Q: What does HSE give for a Y atom (bonded to 5 O at 2.14 to 2.32 Å; 2.1 Å into the amorphous Y2O3 from the interface) in a stack of amorphous Y2O3 on amorphous SiO2 (remark: one small model of the interface)?
A: The ground-state Y partial charge from intrinsic atomic orbitals is 1.26 e.